Simulation summary

| Crystal | Case | Theory | Remark | C_Q(¹⁷O) [MHz] |
|---|---|---|---|---|
| a-InGaZnO4 (cooling rate 3 K/ps) | O atom (bonded to 1 In and 2 Ga; 3.58 Å from the defect) at an O vacancy (charge +2; the missing O was bonded to 2 Ga and 2 Zn; nearest metals Ga at 2.1 Å, Zn at 2.2 Å, Zn at 2.3 Å, Ga at 2.3 Å and In at 3.4 Å) | HSE06 on r²SCAN geometries | such values missed their lab check; a learned potential made the glass | 5.47 |